DFT results

r2SCAN meta-GGA predicts that the (001) surface of FeCo5Ga6 (Immm) (18.1 Å film) has a calculated Eg of 0.0 eV.

r2SCAN meta-GGA gives a (100)-oriented surface of CaLa2Ni2 (Cmmm, orthorhombic) (8.3 Å film) an average nearest-neighbor distance of 2.649 Å, a film thickness (nucleus to nucleus) of 6.872 Å and a closest atom–atom distance of 2.366 Å.

SG4 gives the (010) surface of Cd2HgSe2Te (Cm) (11.0 Å film) a calculated minimum direct band gap of 0.918 eV.

r2SCAN meta-GGA predicts that the (010) surface of Co2Pd6Ni (Fmmm) (11.1 Å film) has a surface energy σ of 1.5 J m⁻².

r2SCAN meta-GGA gives a Li atom occupying a Zn lattice site (LiZn) (site 4 of 5) in ordered Mg0.375Zn0.625S0.625Se0.375 (Pm, monoclinic) (1 in 10) a lattice parameter a of 6.871 Å, a unit cell dimension b of 3.919 Å, a c of 13.02 Å, a mean dopant-site bond length (CN = 4) of 2.458 Å and a volume change per atom of -0.102 %.

B3LYP gives MgMnC2O6 (R-3, rhombohedral) a calculated maximum gap around the Fermi energy of 5.380 eV, a calculated highest occupied to lowest unoccupied eigenvalue gap of 5.380 eV and a maximum site-projected spin moment of 4.592 Bohr magnetons.

HSE06 hybrid DFT gives a (001) film of Ti2Rh3 (about 8 Å thick) a calculated Eg of 0.0 eV.

HSE06 hybrid DFT predicts that a neutral vacancy on the Se sublattice (VSe) (site 1 of 4) in Ta2MoSe4Te2 (P3m1, trigonal) (36-atom cell, from the pure elements) (remark: doubtful: it includes the strain energy of another functional's geometry) has a ΔEf of 2.1 eV.

HSE06 hybrid DFT gives a Lu atom occupying an Y lattice site (LuY) (15-fold site) in Y5AgZn2 (Fmmm, orthorhombic) (1 in 20) a substitution energy of 0.1 eV.

HSE06 hybrid DFT gives Au substituting for Cd (site 5 of 5) in Cd5ZnSe5Te (Pmm2) (1 in 10) (remark: doubtful: a missing or small moment may come from starting with too little spin, or none) a total spin moment per cell of 0.000 Bohr magnetons and a maximum site-projected spin moment of 0.000 Bohr magnetons.

HSE06 hybrid DFT predicts that the (100) surface of Ag5F4Br (I4/m) (11.7 Å film) has an average nearest-neighbor distance of 2.363 Å, a film thickness (nucleus to nucleus) of 10.48 Å and a closest atom–atom distance of 2.196 Å.

r2SCAN+SOC predicts that PdAu3In (C2/c, monoclinic) has an average DOS within approximately ±0.4 eV of the Fermi level of 0.289 states/eV per atom.

HSE06 hybrid DFT gives a (010)-oriented surface of Sr6SeTe5 (C2/m, monoclinic) (6.9 Å film) a calculated minimum direct band gap of 1.719 eV.

TM predicts that a neutral vacancy on the P sublattice (VP) in Ti6BP2 (P-62m, hexagonal) (27-atom cell, from the pure elements) (remark: doubtful: it includes the strain energy of another functional's geometry) has a ΔEf of 5.2 eV.

HSE12s gives a neutral Ar interstitial in Ba2Au5Ge3 (P-4m2) (30-atom cell) an average DOS within approximately ±0.4 eV of the Fermi level of 0.281 states/eV per atom.

r2SCAN meta-GGA predicts that a Sr atom occupying a Ca lattice site (SrCa) in potassium calcium trichloride (Cmcm, orthorhombic) (1 in 6) has a calculated maximum gap around the Fermi energy of 5.950 eV and a calculated highest occupied to lowest unoccupied eigenvalue gap of 5.950 eV.

vdW-DF-cx predicts that Cs2KInBr4 (P2/m) has a calculated maximum gap around the Fermi energy of 2.999 eV and a calculated highest occupied to lowest unoccupied eigenvalue gap of 2.999 eV.

PET-MAD-S 1.6 (machine-learned potential) predicts that MgLuScB6 (P-6m2, hexagonal) has a bulk modulus B0 of 146 GPa.

r2SCAN+SOC gives a neutral vacancy on the In sublattice (VIn) in ordered TiPdIn0.5Ga0.5 (P-6m2, hexagonal) (36-atom cell) an average DOS within approximately ±0.4 eV of the Fermi level of 0.646 states/eV per atom.

MACE-MPA-0 (machine-learned potential) gives Cu2P (Fm-3m, cubic) (remark: without LO-TO splitting) a highest phonon wavenumber at q = 0 (without LO–TO splitting) of 258 cm⁻¹.

optB88-vdW predicts that TaNi3 (R-3m, rhombohedral) (remark: doubtful: it includes the strain energy of another functional's geometry) has a ΔHf of -0.3 eV atom⁻¹.

HSE06 hybrid DFT predicts that a P atom occupying an As lattice site (PAs) (site 7 of 8) in ordered In0.25Al0.75BAs2 (Cm, monoclinic) (1 in 24) has an average DOS within approximately ±0.4 eV of the Fermi level of 0.039 states/eV per atom.

optB86b-vdW gives MgIr2O6 (P42/mnm, tetragonal) an average DOS within approximately ±0.4 eV of the Fermi level of 0.514 states/eV per atom.

HSE06 hybrid DFT gives a Sb atom occupying a Te lattice site (SbTe) in InBiTe (Pnma, orthorhombic) (6.25% Sb) a calculated maximum gap around the Fermi energy of 0.842 eV and a calculated highest occupied to lowest unoccupied eigenvalue gap of 0.000 eV.

r2SCAN meta-GGA gives a (10-10)-oriented surface of magnesium carbodiimide (R-3m, rhombohedral) (5.6 Å film) (remark: doubtful: the cells may differ in a second way, such as a distortion that only some of them made, so their differences needn't come from the stated change) a surface energy σ of 1.2 J m⁻².

DFT-LDA gives a Zn atom occupying a Si lattice site (ZnSi) (5-fold site) in MgLa2Cu4Si3 (C222, orthorhombic) (1 in 9) (remark: doubtful: it includes the strain energy of another functional's geometry) a substitution energy of 1.0 eV.

HISS predicts that a Ge atom occupying a C lattice site (GeC) (site 4 of 4) in TiSi6C7 (Imm2, orthorhombic) (2.86% Ge) (remark: doubtful: the cell isn't fully relaxed) has a calculated maximum gap around the Fermi energy of 2.110 eV and a calculated highest occupied to lowest unoccupied eigenvalue gap of 2.110 eV.

DFT-LDA gives a (010)-oriented surface of YNbN2 (Pnma, orthorhombic) (6.5 Å film) an electron work function of 2.8 eV.

HSE06 hybrid DFT predicts that neutral interstitial H (H_i) in CaNi5 (P6/mmm, hexagonal) (36-atom cell) has an average DOS within approximately ±0.4 eV of the Fermi level of 0.241 states/eV per atom, a near-EF spin polarization of -17.03 %, a total spin moment per cell of 21.09 Bohr magnetons and a maximum site-projected spin moment of 0.926 Bohr magnetons.

SCAN+rVV10 gives a (001)-oriented surface of RbTlAu2I4 (I222, orthorhombic) (4.3 Å film) (remark: doubtful: it includes the strain energy of another functional's geometry) a surface energy σ of 0.1 J m⁻².

r2SCAN meta-GGA predicts that NbFeIrNi (Pmmm) has an average DOS within approximately ±0.4 eV of the Fermi level of 0.471 states/eV per atom, a near-EF spin polarization of -42.57 % and a maximum site-projected spin moment of 2.459 Bohr magnetons.

PBEsol+DMFT gives Co8Al (I4/mmm, tetragonal) a maximum long-time d-shell magnetic moment in the paramagnetic phase of 0.778 Bohr magnetons, a largest instantaneous d-shell magnetic moment of 1.599 Bohr magnetons and a m*/m_band of 2.241.